First-principles data

## AlAuTe2 in P4_2/m, tetragonal, substitutional I impurity at the Te site, optimal growth conditions for forming the defect
r²SCAN+rVV10 with HSE06 band edges results
E_f(q = +1, EF = E_VBM): 0.08 eV
E_f(q = 0, EF = E_VBM): 1.64 eV
E_f(q = -1, EF = E_VBM): 2.88 eV

## (010) Al2PbO4 surface in Ama2, orthorhombic, half a layer of O termination above Pb, from the bulk band edges
HSE06 results
valence band maximum below the vacuum level: 7.33 eV

## (10-12) AgSrAs surface in P6_3/mmc, hexagonal, AgAs termination above 2 Sr
r²SCAN results
work function: 3.21 eV

## baddeleyite (ZrO2), substitutional H impurity at the O site, at (0.43, 0.17, 0.66) on a 4e lattice site
r²SCAN with HSE06 band edges results
emission linewidth at 300 K for hole capture by the 0 charge state: 0.59 eV

## Co2V4N in Fd-3m, cubic, Co/V site exchange, charge: 0
r²SCAN results
E_f (close antisite pair): 1.30 eV

## ordered Cd0.2Zn0.8O in I-4m2, tetragonal, substitutional Li impurity at the Cd site
r²SCAN with HSE06 band edges results
remark: further charges may be stable
(0/1-) defect level above the top of the valence band: 0.28 eV
(0/1-) defect level below the bottom of the conduction band: 1.60 eV

## α-BeO, O vacancy next to the H interstitial
HSE06 results
metastable (0/1-) defect level above the top of the valence band: 6.75 eV
metastable (0/1-) defect level below the bottom of the conduction band: 2.83 eV
metastable (1-/2-) defect level above the top of the valence band: 8.67 eV
metastable (1-/2-) defect level below the bottom of the conduction band: 0.90 eV
metastable (2-/3-) defect level above the top of the valence band: 8.11 eV
metastable (2-/3-) defect level below the bottom of the conduction band: 1.46 eV

## Pd2Y3Si3 in Cmcm, orthorhombic, In as a dilute alloying solute
r²SCAN results
remark: it replaces Si
enthalpy of solution at saturation: 0.48 eV
solute relaxation volume: 10.4 Å³ per solute atom

## h-BN, Zn interstitial
HSE06 results
emission linewidth at 300 K for hole capture by the 0 charge state: 0.56 eV

## TaMgLaSrO6 in Pc, monoclinic, substitutional Zr impurity at the La site, optimal growth conditions for forming the defect
r²SCAN with HSE06 band edges results
formation energy ΔEf with the Fermi level at the center of the bandgap: 0.42 eV

## (110) weberite Sr2Sb2O7 surface, half a layer of O termination above O and 2 O, from the bulk band edges
r²SCAN results
electron affinity (EA): 4.34 eV

## BaAg in Pnma, (100) surface, ending in Ag over Ba
r²SCAN results
γ_surf: 0.59 J/m^2

## (121) orthorhombic FeYO3 surface in Pnma, orthorhombic, O termination above 2 O, O and O, from the bulk band edges
HSE06 results
valence band maximum below the vacuum level: 7.13 eV

## C in Fd-3m, (110) surface, ending in C over C
r²SCAN results
work function: 5.54 eV
measured: C (diamond, Fd-3m): work function 4.8 eV (natural diamond)

## ordered In0.5Al0.5P in I-42d, tetragonal, Al self-interstitial, optimal growth conditions for forming the defect
r²SCAN with HSE06 band edges results
remark: further charges may be stable
E_f(q = +3, EF = E_VBM): 0.07 eV
E_f(q = +2, EF = E_VBM): 1.12 eV
E_f(q = +1, EF = E_VBM): 2.63 eV
E_f(q = 0, EF = E_VBM): 4.94 eV

## (01-12) Ni9Mg2Ce surface in R-3m, rhombohedral, 3 Ni termination above Mg
r²SCAN results
work function: 4.33 eV

## CdGeO3 ilmenite, neutral O vacancy, oxygen-rich environment
r²SCAN results
defect formation enthalpy ΔHf: 4.18 eV

## LiGaSi2O6 in C2/c, Si on Ga's site, in the growth that favours it most
r²SCAN with HSE06 band edges results
remark: further charges may be stable; The perfect crystal gains by a distortion that a defect or a carrier set off in another calculation, so it is probably unstable at 0 K, and these numbers are for the undistorted form
E_f(q = +1, EF = E_VBM): -2.79 eV
E_f(q = 0, EF = E_VBM): 2.59 eV
E_f(q = -1, EF = E_VBM): 9.18 eV

## orthorhombic inverse perovskite Sr3SiO, O vacancy
HSE06 results
remark: further charges may be stable
(1+/0) defect level above the top of the valence band: 0.40 eV
(1+/0) defect level below the bottom of the conduction band: 0.30 eV

## (011) Th(C2O4)2·2H2O surface in C2/c, monoclinic, 4 O termination above O, from the bulk band edges
r²SCAN+rVV10 results
electron affinity (EA): 3.79 eV

## (01-12) Sn3Te4 surface in R-3m, rhombohedral, half a layer of Te termination above Sn, half a layer of Te and Sn
r²SCAN+rVV10 results
work function: 5.12 eV

## lonsdaleite Ge, substitutional B, optimal growth conditions for forming the defect
r²SCAN with HSE06 band edges results
formation energy ΔEf with the Fermi level at the center of the bandgap: 0.69 eV

## (001) Rb2UO2Cl4·2H2O surface in P-1, triclinic, H (out of ClH) termination above OH, Cl (out of ClH) and Rb
r²SCAN results
change in distance of the outermost H atoms from the slab midplane on relaxation: -1.00 Å

## La2N2Te in C2/c, monoclinic
r²SCAN results
volume per atom: 22.0 Å³/atom